Calculated properties

r²SCAN predicts that Sr3AlAs3 in No. 64 has an ε∞ (r2SCAN) of 7.70.
r²SCAN gives CdSiN2 in No. 26 an ε∞ (r2SCAN) of 5.49.
r²SCAN gives Pb2Bi2Se5 in P-3m1 an ε∞ (r2SCAN) of 16.42.
r²SCAN gives AgCu2AsS4 in I-42m an ε∞ (r2SCAN) of 10.13.
r²SCAN gives Cd2ZnSe3 in No. 44 an ε∞ (r2SCAN) of 6.52.
r²SCAN gives Y2OS2 in No. 14 an ε∞ (r2SCAN) of 5.72.
r²SCAN gives CuVO3 in No. 15 an ε∞ (r2SCAN) of 8.46.
r²SCAN predicts that BiAl(BO3)2 in R-3 has an ε∞ (r2SCAN) of 3.91.
r²SCAN gives Cu2MgGeTe4 in No. 121 an ε∞ (r2SCAN) of 12.63.
r²SCAN gives ZrSnO4 in No. 65 an ε∞ (r2SCAN) of 4.32.
r²SCAN predicts that α-NbO(PO4) has an ε∞ (r2SCAN) of 3.81.
r²SCAN predicts that BaHgSe2 in No. 26 has an ε∞ (r2SCAN) of 7.03.
r²SCAN predicts that LaMgGa3O7 in Cmm2 has an ε∞ (r2SCAN) of 3.44.
r²SCAN gives CuPt-ordered GaAlAs2 in R3m an ε∞ (r2SCAN) of 9.78.
r²SCAN predicts that K8Pb3MgCl16 in C2/m has an ε∞ (r2SCAN) of 2.80.
r²SCAN predicts that LaHfSbO6 in P312 has an ε∞ (r2SCAN) of 3.80.
r²SCAN gives stibnite-type Bi2S3 an ε∞ (r2SCAN) of 11.91. Experimentally, it has an electronic permittivity of 10.9 (orthorhombic).
r²SCAN predicts that La2Be2GeO7 in No. 113 has an ε∞ (r2SCAN) of 3.66.
r²SCAN predicts that Al2SiTe in No. 122 has an ε∞ (r2SCAN) of 9.71.
r²SCAN predicts that perovskite BaSnO3 has an ε∞ (r2SCAN) of 4.35. In experiments on it, the electronic permittivity is 3.3 (cubic perovskite, single crystal).
r²SCAN gives CdAlSbTe in No. 160 an ε∞ (r2SCAN) of 8.99.
r²SCAN gives BeCdSi2P4 in No. 82 an ε∞ (r2SCAN) of 9.37.
r²SCAN predicts that InNbO4 in P2/c has an ε∞ (r2SCAN) of 4.80.
r²SCAN gives Ga10Si2O19 in Pm an ε∞ (r2SCAN) of 3.11.
r²SCAN predicts that natisite-type Na2TiGeO5 has an ε∞ (r2SCAN) of 3.16.
r²SCAN predicts that La3SbS6 in No. 4 has an ε∞ (r2SCAN) of 7.03.
r²SCAN predicts that RbNa3Li12Si4O16 in No. 87 has an ε∞ (r2SCAN) of 2.55.
r²SCAN predicts that cubic SrTiO3 has an ε∞ (r2SCAN) of 5.59. Experiment gives it an electronic permittivity of 6.1 (from refractive index squared).
r²SCAN predicts that ordered In0.25Al0.75N in No. 8 has an ε∞ (r2SCAN) of 4.81.
r²SCAN gives Lu2CdSe4 in Fd-3m an ε∞ (r2SCAN) of 6.52.
r²SCAN gives Zn3TeSe2 in No. 9 an ε∞ (r2SCAN) of 6.94.
r²SCAN gives Ag2InGaO4 in No. 12 an ε∞ (r2SCAN) of 5.36.